Calculated properties

[LDA] NaScSi₂O₆(001) surface in #15, 10.3 Å film: electron affinity (EA) = 3.78 eV
[GGA-PBEsol] rock-salt cesium fluoride(110) surface in #225, 6.3 Å film: electron affinity (EA) = 0.94 eV
[GGA-PBEsol] SiO₂ (silica) in #20, (110) face, 4.4 Å film: electron affinity (EA) = 2.90 eV; vs measured: SiO2 (phase not stated): electron affinity 0.9 eV
[PW91] Cs₂NF, (100) film, about 7 Å thick (on the ordered crystal's own axes): electron affinity (EA) = 3.42 eV